First-principles data

Task: estimate the SCAN+rVV10 result for RaMgSbH [P3m1] (on the lattice of RaMgAsH).
Answer: hole mass (harmonic mean over directions) 0.399 m_e

Task: estimate the r²SCAN+D3(BJ) result for vanadium tetrafluoride (VF₄) [P2₁/c, No. 14] (ferromagnetic configuration).
Answer: largest spin moment on one atom 1.009 μB

Q: What does r²SCAN+D3(BJ) give for SnV₂S₅Te [P3m1, No. 156]?
A: The volume is 20.3 Å³ per atom.

Task: estimate the GGA-PBEsol result for TiW₂Cu [P4mm, No. 99].
Answer: density of states within about 0.2 eV of the Fermi level 0.933 states/eV per atom and mean Fermi velocity 2.420 10⁵ m/s

Task: estimate the PET-OMat-S+D3(BJ) (machine-learned potential) result for LaH2Br [R-3m].
Answer: volume 18.1 Å³ per atom

Task: estimate the HSE result for InAl3PBi3 [Pmm2] (remark: doubtful: it includes the strain energy of another functional's geometry).
Answer: formation energy -0.13 eV per atom

Q: What does GGA-PBEsol give for titanium oxyfluoride (TiOF₂) [P4/mmm, No. 123]?
A: The volume is 14.0 Å³ per atom.

Q: What does HSE give for MgAg₂GeSe₄ [Fmm2, No. 42]?
A: The volume is 26.0 Å³ per atom.

Task: estimate the GGA-PBEsol result for Rh₂Co₃ [I4/mmm, No. 139].
Answer: density of states within about 0.2 eV of the Fermi level 1.338 states/eV per atom, spin polarisation near the Fermi level -21.79 %, largest spin moment on one atom 1.657 μB, magnetocrystalline anisotropy (positive for an easy axis) -0.074 meV/atom, magnetocrystalline anisotropy per volume (positive for an easy axis) -1.016 MJ/m³ and orbital moment of the most magnetic element 0.066 μB

Task: estimate the HSE result for Y₂W [I4/mmm, No. 139].
Answer: density of states within about 0.2 eV of the Fermi level 1.196 states/eV per atom and mean Fermi velocity 3.855 10⁵ m/s

Task: estimate the vdW-DF2 result for ZnGeSb [P-3m1, No. 164].
Answer: formation energy -0.02 eV per atom

Task: estimate the PET-OMat-S+D3(BJ) (machine-learned potential) result for C₂H₆N₁₀S₂ [P-1, No. 2] (under 3 GPa pressure) (remark: without LO-TO splitting).
Answer: highest zone-center phonon frequency 3048 cm⁻¹

Task: estimate the r²SCAN result for In₂WO₆ [C2/m, No. 12] (remark: doubtful: it includes the strain energy of another functional's geometry).
Answer: formation energy -1.96 eV per atom

Task: estimate the AM05 result for Ba₃Sn₂Ge₂ [Immm, No. 71] (in the unit cell of Ba₃Ga₂Ge₂).
Answer: density of states within about 0.2 eV of the Fermi level 0.552 states/eV per atom

Task: estimate the HSE result for Ga₆AsP₅ [C222, No. 21] (+0.8% [010] uniaxial strain).
Answer: calculated band gap 2.15 eV

Q: What does GGA-PBEsol give for černýite (copper cadmium tin sulfide) (+1% [100] uniaxial strain)?
A: The volume is 20.8 Å³ per atom.